amorphous oxide of Ga and Zn in the atomic ratio 5:1, Ga atom (neighbours O at 1.82, 1.85, 1.87 and 1.87 Å; nearest metal Ga at 3.02 Å; 4.5 Å from the defect) at an O vacancy holding one H (charge 0; as H on metal; the missing O was bonded to 2 Ga and 1 Zn; nearest metals Ga at 1.8 Å, Zn at 2.0 Å, Ga at 2.2 Å, Ga at 2.6 Å and Ga at 2.8 Å)
functional: LAK on r2SCAN geometries
remark: not checked against measurements; a learned potential made the glass; the isotropic part lacks core polarization; this form is never the stable one in HSE06
isotropic ⁶⁹Ga hyperfine interaction A_iso: 75.5 MHz
smallest-magnitude principal value of the ⁶⁹Ga hyperfine tensor: 73.0 MHz
principal value of A(⁶⁹Ga) with the second-largest magnitude: 73.1 MHz
⁶⁹Ga hyperfine principal value (largest in magnitude): 80.3 MHz

Ru(0001)-p(2×2)-O (θ = 1/4, hcp sites), B atom (in BH2; bonded to 2 H, and to O and 3 Ru of the surface) of reacted BH3 (split into BH2 (on O and Ru) and H (on Ru)), surface coverage 0.99 nm⁻²
functional: PBEsol ΔSCF on r2SCAN+rVV10 geometries
remark: its lab check passed, but had no case like this; other products may be lower
B 1s core-level binding energy (CLBE, Fermi-level reference, aligned to one measured peak): 189.86 eV